Compound  Space group  System  Functional  Remark  Result
ScN  Fm-3m  slip by 1/6[-1-12] on (111)  PBEsol on r²SCAN geometries  not checked against measurements  unstable stacking fault energy (relaxed only along the normal) 2107 mJ/m²; fault energy after the whole slip (relaxed only along the normal) 2104 mJ/m²
CoAl  Pm-3m  slip by 1/2[1-11] on (110), under 2% tensile biaxial strain in the plane  LDA on r²SCAN geometries  not checked against measurements  unstable stacking fault energy (relaxed only along the normal) 1486 mJ/m²; fault energy after the whole slip (relaxed only along the normal) 1458 mJ/m²
ZnS  F-43m  1/6[11-2](111) slip, glide-set plane, compressed 3% along the slip-plane normal, with the work term of that constant normal stress included in the energy  HSE06 on r²SCAN geometries  not checked against measurements  unstable stacking fault energy (relaxed only along the normal) 890 mJ/m²; fault energy after the whole slip (relaxed only along the normal) 10.5 mJ/m²
PtAl2  Fm-3m  1/2[1-10](111) slip, cut through the narrow interlayer gap, 0.85 Å wide  RPBE on r²SCAN geometries  not checked against measurements  unstable stacking fault energy (relaxed only along the normal) 1948 mJ/m²
In  I4/mmm  slip by 1/2[1-1-1] on (110)  DFT (r2SCAN)  not checked against measurements  unstable stacking fault energy (relaxed only along the normal) 59.7 mJ/m²; fraction of the slip at the energy's maximum (relaxed only along the normal) 0.44; greatest restoring stress (relaxed only along the normal) 0.83 GPa
IrAl  Pm-3m  1/2[1-11](110) slip  DFT (r2SCAN)  not checked against measurements; the energy rises all the way to the end  unstable stacking fault energy (relaxed only along the normal) 1445 mJ/m²; fraction of the slip at the energy's maximum (relaxed only along the normal) 1
AlSb  F-43m  slip by 1/6[11-2] on (111), in the glide set, with 10×10²⁰ free holes per cm³  LDA on r²SCAN geometries  not checked against measurements  unstable stacking fault energy (relaxed only along the normal) 853 mJ/m²; fault energy after the whole slip (relaxed only along the normal) 18.1 mJ/m²
IrSi  Pnma  [001](010) slip, interplanar spacing at the slip plane 1.63 Å, lattice parameters b < a < c  LDA on r²SCAN geometries  not checked against measurements  unstable stacking fault energy (relaxed only along the normal) 1688 mJ/m²
MoSi2  I4/mmm  [100](001) slip, glide plane in the 1.33 Å interlayer gap  PBEsol on r²SCAN geometries  not checked against measurements  unstable stacking fault energy (relaxed only along the normal) 3168 mJ/m²
RuAl  Pm-3m  1/2[1-11](110) slip, ε∥ = +2% (biaxial, in-plane, tension positive)  RPBE on r²SCAN geometries  not checked against measurements  unstable stacking fault energy (also relaxed sideways) 878 mJ/m²
CdTe  F-43m  1/2[1-10](111) slip, shuffle set, 2% biaxial compressive strain in the slip plane  LDA on r²SCAN geometries  not checked against measurements  unstable stacking fault energy (also relaxed sideways) 365 mJ/m²
Ni2Si  Pnma  [100](001) slip, interplanar spacing at the slip plane 0.64 Å, lattice parameters b < a < c  DFT (r2SCAN)  not checked against measurements  unstable stacking fault energy (relaxed only along the normal) 1562 mJ/m²; fraction of the slip at the energy's maximum (relaxed only along the normal) 0.62; greatest restoring stress (relaxed only along the normal) 15.56 GPa
BN  F-43m  slip by 1/6[11-2] on (111), in the glide set, under 2% tensile biaxial strain in the plane  DFT (r2SCAN)  not checked against measurements  unstable stacking fault energy (relaxed only along the normal) 3038 mJ/m²; fraction of the slip at the energy's maximum (relaxed only along the normal) 0.5; greatest restoring stress (relaxed only along the normal) 65.93 GPa; fault energy after the whole slip (relaxed only along the normal) 260 mJ/m²
SnO2  P4_2/mnm  [001](010) slip, glide plane in the 0.92 Å interlayer gap  DFT (r2SCAN)  not checked against measurements  unstable stacking fault energy (also relaxed sideways) 2628 mJ/m²; fraction of the slip at the energy's maximum (also relaxed sideways) 0.5
Rh  Fm-3m  1/6[11-2](111) slip, εzz = −3% (z ∥ plane normal), enthalpy at the corresponding fixed σzz  LDA on r²SCAN geometries  not checked against measurements  unstable stacking fault energy (relaxed only along the normal) 656 mJ/m²; fault energy after the whole slip (relaxed only along the normal) 231 mJ/m²
Ru  P6_3/mmc  1/3[1-100](0001) slip, biaxially compressed by 2% in the plane  RPBE on r²SCAN geometries  not checked against measurements  unstable stacking fault energy (relaxed only along the normal) 895 mJ/m²; fault energy after the whole slip (relaxed only along the normal) 532 mJ/m²
C  Fd-3m  1/2[1-10](111) slip, on the shuffle plane, 3% out-of-plane compression, constant-stress work term included  PBEsol on r²SCAN geometries  not checked against measurements  unstable stacking fault energy (relaxed only along the normal) 10802 mJ/m²
Zn  P63/mmc  slip by 1/3[-1-123] on (11-22)  DFT (r2SCAN)  not checked against measurements  unstable stacking fault energy (also relaxed sideways) 531 mJ/m²; fraction of the slip at the energy's maximum (also relaxed sideways) 0.78
TiN  Fm-3m  1/2[1-10](111) slip  PBEsol on r²SCAN geometries  not checked against measurements  unstable stacking fault energy (relaxed only along the normal) 2506 mJ/m²
Ti  P63/mmc  slip by 1/3[1-100] on (0001), under 3% tensile strain along the plane's normal, counting the work against that constant stress  RPBE on r²SCAN geometries  not checked against measurements; the true top may lie between two points  unstable stacking fault energy (relaxed only along the normal) 358 mJ/m²; fault energy after the whole slip (relaxed only along the normal) 255 mJ/m²
MgO  Fm-3m  1/2[1-10](111) slip  DFT (r2SCAN)  not checked against measurements  unstable stacking fault energy (relaxed only along the normal) 2507 mJ/m²; fraction of the slip at the energy's maximum (relaxed only along the normal) 0.5; greatest restoring stress (relaxed only along the normal) 26.99 GPa
WSi2  I4/mmm  1/2[1-11](110) slip, glide plane in the 2.27 Å interlayer gap  LDA on r²SCAN geometries  not checked against measurements  unstable stacking fault energy (relaxed only along the normal) 2430 mJ/m²
ZnTe  F-43m  1/2[1-10](111) slip, shuffle set, 2% biaxial compressive strain in the slip plane  PBEsol on r²SCAN geometries  not checked against measurements  unstable stacking fault energy (also relaxed sideways) 599 mJ/m²
Si  Fd-3m  1/2[1-10](111) slip, shuffle-set slip, 2×10²⁰ valence-band holes per cubic centimeter  HSE06 on r²SCAN geometries  not checked against measurements; the cell has little or no gap  unstable stacking fault energy (also relaxed sideways) 1821 mJ/m²
CoSi2  Fm-3m  slip by 1/2[1-10] on (111), between atomic planes 1.52 Å apart, under 3% tensile strain along the plane's normal, counting the work against that constant stress  RPBE on r²SCAN geometries  not checked against measurements  unstable stacking fault energy (relaxed only along the normal) 1364 mJ/m²
Ni3Ga  Pm-3m  slip by 1/2[1-10] on (111), between atomic planes 2.04 Å apart  LDA on r²SCAN geometries  not checked against measurements  unstable stacking fault energy (relaxed only along the normal) 796 mJ/m²; fault energy after the whole slip (relaxed only along the normal) 147 mJ/m²
NbAs  I4_1md  [010](001) slip, glide plane in the 1.97 Å interlayer gap  RPBE on r²SCAN geometries  not checked against measurements  unstable stacking fault energy (relaxed only along the normal) 1705 mJ/m²
NiSi2  Fm-3m  slip by 1/2[1-10] on (111), between atomic planes 1.58 Å apart, under 2% tensile biaxial strain in the plane  PBEsol on r²SCAN geometries  not checked against measurements  unstable stacking fault energy (relaxed only along the normal) 1171 mJ/m²
GaAs  F-43m  slip by 1/6[11-2] on (111), in the glide set, under 3% compressive strain along the plane's normal, counting the work against that constant stress  DFT (r2SCAN)  not checked against measurements  unstable stacking fault energy (relaxed only along the normal) 1458 mJ/m²; fraction of the slip at the energy's maximum (relaxed only along the normal) 0.5; greatest restoring stress (relaxed only along the normal) 20.54 GPa; fault energy after the whole slip (relaxed only along the normal) 72.7 mJ/m²
Pb  Fm-3m  1/2[1-10](110) slip  LDA on r²SCAN geometries  not checked against measurements  unstable stacking fault energy (relaxed only along the normal) 176 mJ/m²
RhAl  Pm-3m  [001](110) slip, stretched by 3% perpendicular to the plane, with the work term for that constant stress included  RPBE on r²SCAN geometries  not checked against measurements  unstable stacking fault energy (relaxed only along the normal) 965 mJ/m²
InP  F-43m  1/2[1-10](111) slip, on the shuffle plane, 3% out-of-plane compression, constant-stress work term included  HSE06 on r²SCAN geometries  not checked against measurements  unstable stacking fault energy (relaxed only along the normal) 1048 mJ/m²